r²SCAN gives the La–Ga complex (LaAl–GaAl) in alpha-Al2O3 (R-3c) (charge -2, atom: Al with 6 O at 1.86 to 1.96 Å, 2.9 Å from the defect) a ground-state partial charge on aluminum from Bader analysis of 2.52 e and a change in Al Bader charge relative to the perfect crystal of 0.00 e.